HSE06 predicts that Fe_{Ga}-Zn_{Ga} in β-gallium(III) oxide (charge +1, spin 3/2, on the Ga site with 4 O at a mean 1.84 Å and the Ga site with 6 O at a mean 2.00 Å, about C1 symmetry, nucleus: O with 1 Fe at 1.81 Å and 2 Ga at 1.93 to 2.07 Å, 1.81 Å from the atom with the most spin) (remark: the ground state is unsure) has an isotropic ¹⁷O hyperfine coupling a of -7.30 MHz, an axial ¹⁷O hyperfine coupling b (A∥ = a + 2b) of 7.78 MHz, a quadrupole coupling eQVzz/h of ¹⁷O of -6.79 MHz, a field-gradient asymmetry η of 0.74, a net spin on the atom (in its Voronoi cell) of 0.050 electrons and a net s spin on the atom (in its PAW sphere) of 0.002 electrons.

RPBE predicts that a single Cl adatom on Mo(211) (remark: not checked against measurements) has an adsorption energy from the free atom (negative if bound) of -4.245 eV.